Calculated properties

Co3Pt5 [Cmmm, orthorhombic] by r2SCAN → magnetization M 1.03 μB/atom
CaSb3S3Br5 [Pm, monoclinic] by r2SCAN+rVV10 → magnetization M 0.00 μB/atom
HfTaBi [P4/nmm, tetragonal] by r2SCAN → magnetization M 0.00 μB/atom
NbFeGe2 [Pbam, orthorhombic] by r2SCAN → magnetization M 0.00 μB/atom
Pd2Cu10AgAu11 [P-4m2] by r2SCAN → magnetization M 0.00 μB/atom
KSc3O5 [P2_1/m, monoclinic] by r2SCAN+rVV10 → magnetization M 0.00 μB/atom
TlPt3O4 [Fm-3m] by r2SCAN → magnetization M 0.00 μB/atom
SrSnTe2 [Pmn2_1, orthorhombic] by r2SCAN → magnetization M 0.00 μB/atom
PaB2C [I41/amd] by r2SCAN → magnetization M 0.00 μB/atom
FeIr2Zn [P-6m2, hexagonal] by r2SCAN → magnetization M 0.00 μB/atom
yellow-phase rubidium tin triiodide [Pnma, orthorhombic] by r2SCAN+rVV10 → magnetization M 0.00 μB/atom
Sc5O2N3 [C2/m, monoclinic] by r2SCAN → magnetization M 0.00 μB/atom
titanium(III) phosphide (TiP) [P6_3/mmc, hexagonal] by r2SCAN → magnetization M 0.00 μB/atom
Ni2GaGe [P2_1, monoclinic] by r2SCAN → magnetization M 0.00 μB/atom
hafnium metal (Hf) [I-43d, cubic] by r2SCAN → magnetization M 0.00 μB/atom
Pt4Si [Cmmm] by r2SCAN → magnetization M 0.00 μB/atom